- zinc-blende InAs (F-43m), Ge on As's site: r2SCAN+rVV10 number of singly occupied orbitals in the 0 charge state 1, number of singly occupied orbitals in the -1 charge state 0.0, Ge site-projected magnetic moment inside the PAW augmentation sphere, defect charge 0 0.08 Bohr magnetons
- β-Ga2O3 (C2/m), interstitial silver (Ag_i): r2SCAN meta-GGA (remark: the spin is unsure; a lower state may be missing) number of singly occupied orbitals in the +3 charge state 0.0, number of singly occupied orbitals in the +2 charge state 1, number of singly occupied orbitals in the +1 charge state 0.0, Ag site-projected magnetic moment inside the PAW augmentation sphere, defect charge +2 0.39 Bohr magnetons
- O2Zr (Pca21), interstitial gold (Au_i): r2SCAN meta-GGA (remark: the spin is unsure; a lower state may be missing) number of singly occupied orbitals in the +4 charge state 1, number of singly occupied orbitals in the +3 charge state 0.0, number of singly occupied orbitals in the +1 charge state 0.0, Au site-projected magnetic moment inside the PAW augmentation sphere, defect charge +4 0.27 Bohr magnetons
- TeZn (F-43m), cobalt substituting for zinc (CoZn): r2SCAN+rVV10 number of singly occupied orbitals in the 0 charge state 3, number of singly occupied orbitals in the -1 charge state 2, Co site-projected magnetic moment inside the PAW augmentation sphere, defect charge 0 2.35 Bohr magnetons, Co site-projected magnetic moment inside the PAW augmentation sphere, defect charge -1 1.84 Bohr magnetons
- wurtzite AlN (P63mc), interstitial molybdenum (Mo_i): r2SCAN meta-GGA (remark: the spin is unsure; a lower state may be missing) number of singly occupied orbitals in the +3 charge state 3, number of singly occupied orbitals in the +2 charge state 2, number of singly occupied orbitals in the +1 charge state 1, number of singly occupied orbitals in the 0 charge state 0.0, Mo site-projected magnetic moment inside the PAW augmentation sphere, defect charge +3 2.15 Bohr magnetons, Mo site-projected magnetic moment inside the PAW augmentation sphere, defect charge +2 1.45 Bohr magnetons
- fluorite CaF2, interstitial sodium (Na_i): r2SCAN meta-GGA (remark: a lower state may be missing) number of singly occupied orbitals in the +1 charge state 0.0, number of singly occupied orbitals in the 0 charge state 1
- hexagonal BN, Cu on B's site: r2SCAN+rVV10 (remark: the spin is unsure) number of singly occupied orbitals in the +1 charge state 3, number of singly occupied orbitals in the 0 charge state 2, number of singly occupied orbitals in the -1 charge state 1, number of singly occupied orbitals in the -2 charge state 0.0, Cu site-projected magnetic moment inside the PAW augmentation sphere, defect charge +1 0.74 Bohr magnetons, Cu site-projected magnetic moment inside the PAW augmentation sphere, defect charge 0 0.69 Bohr magnetons
- rutile GeO2 (P42/mnm), boron substituting for germanium (BGe): r2SCAN meta-GGA number of singly occupied orbitals in the +3 charge state 0.0, number of singly occupied orbitals in the +2 charge state 1, number of singly occupied orbitals in the +1 charge state 0.0, number of singly occupied orbitals in the 0 charge state 1, number of singly occupied orbitals in the -1 charge state 0.0
- 2H-MoS2 (P63/mmc), I on S's site: r2SCAN+rVV10 (remark: the spin is unsure) number of singly occupied orbitals in the +1 charge state 0.0, number of singly occupied orbitals in the 0 charge state 1, number of singly occupied orbitals in the -1 charge state 2, I site-projected magnetic moment inside the PAW augmentation sphere, defect charge 0 0.06 Bohr magnetons, I site-projected magnetic moment inside the PAW augmentation sphere, defect charge -1 0.10 Bohr magnetons
- anatase TiO2 (I41/amd), interstitial Cr: r2SCAN meta-GGA (remark: a lower state may be missing) number of singly occupied orbitals in the +6 charge state 0.0, number of singly occupied orbitals in the +5 charge state 1, number of singly occupied orbitals in the +4 charge state 2, number of singly occupied orbitals in the +3 charge state 3, number of singly occupied orbitals in the +2 charge state 4, Cr site-projected magnetic moment inside the PAW augmentation sphere, defect charge +5 1.00 Bohr magnetons
- monoclinic HfO2 (P21/c), Na on Hf's site: r2SCAN meta-GGA number of singly occupied orbitals in the -1 charge state 0.0, number of singly occupied orbitals in the -2 charge state 1, number of singly occupied orbitals in the -3 charge state 0.0
- 2H-MoSe2 (P63/mmc), interstitial nitrogen (N_i): r2SCAN+rVV10 (remark: the spin is unsure; a lower state may be missing) number of singly occupied orbitals in the +1 charge state 0.0, number of singly occupied orbitals in the 0 charge state 1, number of singly occupied orbitals in the -1 charge state 0.0, N site-projected magnetic moment inside the PAW augmentation sphere, defect charge 0 0.03 Bohr magnetons
- diamond cubic Si, gallium at a substitutional site (GaSi): r2SCAN meta-GGA number of singly occupied orbitals in the 0 charge state 1, number of singly occupied orbitals in the -1 charge state 0.0, Ga site-projected magnetic moment inside the PAW augmentation sphere, defect charge 0 0.05 Bohr magnetons
- MgO (Fm-3m), interstitial titanium (Ti_i): r2SCAN meta-GGA (remark: the spin is unsure; a lower state may be missing) number of singly occupied orbitals in the +3 charge state 1, number of singly occupied orbitals in the +2 charge state 0.0, number of singly occupied orbitals in the +1 charge state 3, number of singly occupied orbitals in the 0 charge state 2, Ti site-projected magnetic moment inside the PAW augmentation sphere, defect charge +3 0.86 Bohr magnetons, Ti site-projected magnetic moment inside the PAW augmentation sphere, defect charge +1 2.13 Bohr magnetons
- 4H-CSi (P63mc), zinc substituting for silicon (ZnSi), Wyckoff 2b site, 4-fold coordinated by C, mean neighbour distance 1.89 Å: r2SCAN meta-GGA (remark: the spin is unsure) number of singly occupied orbitals in the 0 charge state 2, number of singly occupied orbitals in the -1 charge state 1, number of singly occupied orbitals in the -2 charge state 0.0, Zn site-projected magnetic moment inside the PAW augmentation sphere, defect charge -1 0.08 Bohr magnetons
- paratellurite (O2Te), tin substituting for tellurium (SnTe): r2SCAN meta-GGA number of singly occupied orbitals in the 0 charge state 0.0, number of singly occupied orbitals in the -1 charge state 1, number of singly occupied orbitals in the -2 charge state 0.0, Sn site-projected magnetic moment inside the PAW augmentation sphere, defect charge -1 0.40 Bohr magnetons
- ZnInGaO4 (R3m), Na on Ga's site: r2SCAN meta-GGA number of singly occupied orbitals in the 0 charge state 0.0, number of singly occupied orbitals in the -1 charge state 1, number of singly occupied orbitals in the -2 charge state 0.0
- C (Fd-3m), Cd on C's site: r2SCAN meta-GGA (remark: the spin is unsure) number of singly occupied orbitals in the +2 charge state 2, number of singly occupied orbitals in the +1 charge state 3, number of singly occupied orbitals in the 0 charge state 2, number of singly occupied orbitals in the -1 charge state 1, number of singly occupied orbitals in the -2 charge state 0.0, Cd site-projected magnetic moment inside the PAW augmentation sphere, defect charge +2 0.29 Bohr magnetons
- zinc blende GeSi (F-43m), interstitial carbon (C_i): r2SCAN meta-GGA (remark: the spin is unsure; a lower state may be missing) number of singly occupied orbitals in the +1 charge state 1, number of singly occupied orbitals in the 0 charge state 0.0, number of singly occupied orbitals in the -1 charge state 1, C site-projected magnetic moment inside the PAW augmentation sphere, defect charge +1 0.35 Bohr magnetons, C site-projected magnetic moment inside the PAW augmentation sphere, defect charge -1 0.03 Bohr magnetons
- FeSi-type RuSi, interstitial iron (Fe_i): r2SCAN meta-GGA (remark: a lower state may be missing) number of singly occupied orbitals in the +2 charge state 0.0, number of singly occupied orbitals in the +1 charge state 1, number of singly occupied orbitals in the -1 charge state 1, number of singly occupied orbitals in the -2 charge state 0.0, Fe site-projected magnetic moment inside the PAW augmentation sphere, defect charge +1 0.83 Bohr magnetons, Fe site-projected magnetic moment inside the PAW augmentation sphere, defect charge -1 1.27 Bohr magnetons
- ferroelectric LiNbO3 (R3c), tin substituting for niobium (SnNb): r2SCAN meta-GGA number of singly occupied orbitals in the +3 charge state 0.0, number of singly occupied orbitals in the 0 charge state 1, number of singly occupied orbitals in the -1 charge state 0.0
- B-O5Ta2, arsenic substituting for tantalum (AsTa): r2SCAN meta-GGA number of singly occupied orbitals in the +2 charge state 0.0, number of singly occupied orbitals in the +1 charge state 1, number of singly occupied orbitals in the 0 charge state 0.0, number of singly occupied orbitals in the -2 charge state 0.0
- cristobalite-like GeSe2 (I-42d), chlorine substituting for selenium (ClSe): r2SCAN+rVV10 number of singly occupied orbitals in the +1 charge state 0.0, number of singly occupied orbitals in the 0 charge state 1, number of singly occupied orbitals in the -1 charge state 0.0, Cl site-projected magnetic moment inside the PAW augmentation sphere, defect charge 0 0.06 Bohr magnetons
- rutile O2Sn, silicon substituting for tin (SiSn): r2SCAN meta-GGA number of singly occupied orbitals in the +1 charge state 1, number of singly occupied orbitals in the 0 charge state 0.0
- 2H-S2W, silicon substituting for sulfur (SiS): r2SCAN+rVV10 number of singly occupied orbitals in the -1 charge state 1, number of singly occupied orbitals in the -2 charge state 0.0, Si site-projected magnetic moment inside the PAW augmentation sphere, defect charge -1 0.24 Bohr magnetons
- YAl3N4 (Cm), interstitial B, an ordered alloy: r2SCAN meta-GGA (remark: the spin is unsure; a lower state may be missing; the guest may have taken a host atom's site) number of singly occupied orbitals in the +3 charge state 0.0
- zinc blende InP, bismuth substituting for indium (BiIn): r2SCAN+rVV10 number of singly occupied orbitals in the +2 charge state 0.0, number of singly occupied orbitals in the +1 charge state 1, number of singly occupied orbitals in the 0 charge state 0.0, Bi site-projected magnetic moment inside the PAW augmentation sphere, defect charge +1 0.00 Bohr magnetons
- α-N4Si3, interstitial arsenic (As_i): r2SCAN meta-GGA (remark: the spin is unsure; a lower state may be missing) number of singly occupied orbitals in the +3 charge state 0.0, number of singly occupied orbitals in the +2 charge state 1, number of singly occupied orbitals in the +1 charge state 0.0, number of singly occupied orbitals in the 0 charge state 1, number of singly occupied orbitals in the -1 charge state 0.0, number of singly occupied orbitals in the -2 charge state 1
- Al7GaN8 (Cm), bismuth substituting for gallium (BiGa), atomically ordered alloy: r2SCAN meta-GGA (remark: the spin is unsure) number of singly occupied orbitals in the +2 charge state 0.0, number of singly occupied orbitals in the +1 charge state 1, number of singly occupied orbitals in the 0 charge state 0.0, number of singly occupied orbitals in the -1 charge state 1, Bi site-projected magnetic moment inside the PAW augmentation sphere, defect charge +1 0.05 Bohr magnetons, Bi site-projected magnetic moment inside the PAW augmentation sphere, defect charge -1 0.33 Bohr magnetons
- Al7BN8 (Cm), yttrium substituting for boron (YB), atomically ordered alloy: r2SCAN meta-GGA number of singly occupied orbitals in the +1 charge state 1, number of singly occupied orbitals in the 0 charge state 0.0
- rhombohedral BaTiO3 (R3m), interstitial Ar: r2SCAN meta-GGA (remark: the spin is unsure; a lower state may be missing; the guest may have taken a host atom's site) number of singly occupied orbitals in the +3 charge state 1, number of singly occupied orbitals in the +2 charge state 0.0, number of singly occupied orbitals in the 0 charge state 0.0, Ar site-projected magnetic moment inside the PAW augmentation sphere, defect charge +3 0.00 Bohr magnetons
- HfO4Zr (P21), indium substituting for hafnium (InHf), atomically ordered alloy: r2SCAN meta-GGA number of singly occupied orbitals in the +1 charge state 0.0, number of singly occupied orbitals in the 0 charge state 1, number of singly occupied orbitals in the -1 charge state 0.0